Simulation summary

Mg1 Pb2 S3 (No. 164) by mBEEF → E_form -0.84 eV/atom